DFT results

crystal; space group; system; method; volume [Å³/atom]
Li2BiNbO6; R-3; +0.5% biaxial strain in the (0001) plane; PET-MAD-S 1.6 (machine-learned potential); 11
GeHf2O6; C222, orthorhombic; -; DFT-PBE; 22